{"compound": "W3CrB4", "space_group": "P1", "system": "B-site Ga (GaB) (site 4 of 4), 1 in 16", "method": "OFR2", "remark": "doubtful: it includes the strain energy of another functional's geometry", "energy of substitution [eV]": 2.42}
{"compound": "CsKNa2Te2", "space_group": "P21/m", "method": "B1WC", "theoretical bandgap energy [eV]": 2.77}
{"compound": "Ti5Se4", "space_group": "I4/m", "system": "Ti-site Li (LiTi) (12-fold site), 10% Li", "method": "r²SCAN+D3(BJ)-ATM", "DOS within ~0.4 eV of EF [states/eV per atom]": 0.663}
{"compound": "PdZn5 (10-10)", "space_group": "P-62m", "system": "4.1 Å film", "method": "HSE06", "remark": "doubtful", "work function Φ [eV]": 3.64}
{"compound": "Na5CuO2Te", "space_group": "P4/mmm", "system": "Te-site As (AsTe), 1 in 4", "method": "r²SCANh", "theoretical largest spacing between adjacent energy levels near the Fermi level [eV]": 1.646, "theoretical E_gap (HOMO-LUMO) [eV]": 0.000, "total magnetization of the cell [μ_B]": 1, "maximum site-projected spin moment [μ_B]": 0.595}
{"compound": "L12 TiPt3", "space_group": "Pm-3m", "method": "HISS", "DOS within ~0.4 eV of EF [states/eV per atom]": 0.292}
{"compound": "LaSc2In3", "space_group": "P4/mmm", "system": "(110) surface, 10.2 Å film", "method": "HSE06", "remark": "doubtful: it includes the strain energy of another functional's geometry", "surface energy σ [J/m²]": 0.90}
{"compound": "Y5P4S", "system": "(100) film, about 9 Å thick ({310} on the underlying cubic axes), with Sc for the outermost Y", "method": "r2SCAN", "work function Φ [eV]": 3.71}
{"compound": "CaGeTe2", "space_group": "R-3m", "system": "Te-site As (AsTe), 1 in 14", "method": "PBEsol", "energy of substitution [eV]": 1.25}
{"compound": "Si (silicon)", "space_group": "P21/m", "system": "(010) facet, 5.8 Å film, hydrogen-capped", "method": "PET-MAD-S 1.6 (machine-learned potential)", "surface formation energy with respect to the bulk and H2 molecules [J/m²]": 0.184}
{"compound": "Pt4In7Fe", "space_group": "Amm2", "system": "middle pair", "method": "PBEsol", "remark": "doubtful", "E_int of the pair (< 0 for attraction) [eV]": -0.112}
{"compound": "Na2ThP2 (11-20)", "space_group": "P-3m1", "system": "10.9 Å film", "method": "r²SCAN+D4+SOC", "valence band maximum below the vacuum level [eV]": 3.84}